DFT results

amorphous InGaZnO4, O atom (bonded to 2 In, 1 Ga and 1 Zn; 3.55 Å from the defect) at an O vacancy holding one H (charge +1; as H on metal; the missing O was bonded to 1 In and 3 Ga; nearest metals Ga at 2.0 Å, Ga at 2.3 Å, Ga at 2.4 Å, In at 2.5 Å and Ga at 3.7 Å) | r2SCAN (remark: not checked against measurements; a learned potential made the glass; without the cell's charged background, about 0.2 eV higher per unit of positive charge; with the core hole its sign may differ) | initial-state O 1s binding-energy shift (relative to its element's mean in the defect-free film): -0.22 eV | initial-state O 1s binding-energy shift (relative to the same atom without the defect): 0.12 eV